First-principles data

- Cs2K2ZnP2 in R-3m, +1.5% biaxial strain in the (11-20) plane: DFT-PBEsol (remark: without LO-TO splitting) maximum zone-center phonon frequency (no LO-TO splitting) 401 1/cm
- ReNi5 in No. 65: DFT-r2SCAN (remark: without LO-TO splitting) maximum zone-center phonon frequency (no LO-TO splitting) 280 1/cm
- GaAlNP in No. 156, +4.5% uniaxial strain along [0001]: DFT-r2SCAN (remark: without LO-TO splitting) maximum zone-center phonon frequency (no LO-TO splitting) 620 1/cm
- Zr3InB in No. 221: DFT-HSE06 (remark: without LO-TO splitting) maximum zone-center phonon frequency (no LO-TO splitting) 615 1/cm
- RbAlIn2I6 in R3: DFT-HSE06 (remark: without LO-TO splitting) maximum zone-center phonon frequency (no LO-TO splitting) 218 1/cm
- BeZn3S2Se2 in No. 35: DFT-PBEsol (remark: without LO-TO splitting) maximum zone-center phonon frequency (no LO-TO splitting) 485 1/cm
- SrCa2LaNi in No. 123, -0.75% biaxial strain in the (100) plane: SevenNet-l3i5 (machine-learned potential) (remark: without LO-TO splitting) maximum zone-center phonon frequency (no LO-TO splitting) 189 1/cm
- YbNi2Si2 in No. 139, +0.75% biaxial strain in the (100) plane: DFT-r2SCAN (remark: without LO-TO splitting) maximum zone-center phonon frequency (no LO-TO splitting) 367 1/cm
- Mo3Al5 in Fmm2: MACE-MPA-0 (machine-learned potential) (remark: without LO-TO splitting) maximum zone-center phonon frequency (no LO-TO splitting) 348 1/cm
- ordered In0.25Ga0.25Al0.5N in No. 12: DFT-r2SCAN (remark: without LO-TO splitting) maximum zone-center phonon frequency (no LO-TO splitting) 708 1/cm
- LiSrCuF6 in P312, +2.25% uniaxial strain along [1-100]: DFT-PBEsol (remark: without LO-TO splitting) maximum zone-center phonon frequency (no LO-TO splitting) 494 1/cm
- ordered BaTe0.75Se0.25 in No. 221, on the lattice of Ba4PoTe3: r2SCAN+D3(BJ) (remark: without LO-TO splitting) maximum zone-center phonon frequency (no LO-TO splitting) 101 1/cm
- Rb2AuBr in Fm-3m, on the lattice of Cs2AuBr: PET-MAD-S 1.6 (machine-learned potential) (remark: without LO-TO splitting) maximum zone-center phonon frequency (no LO-TO splitting) 62 1/cm
- Tl3AsSe3 in R3m, at 1.5 GPa: PET-MAD-S 1.6 (machine-learned potential) (remark: without LO-TO splitting) maximum zone-center phonon frequency (no LO-TO splitting) 239 1/cm
- MoPt in Pmma: DFT-PBEsol (remark: without LO-TO splitting) maximum zone-center phonon frequency (no LO-TO splitting) 227 1/cm
- CsScCdF6 in No. 149: DFT-HSE06 (remark: without LO-TO splitting) maximum zone-center phonon frequency (no LO-TO splitting) 480 1/cm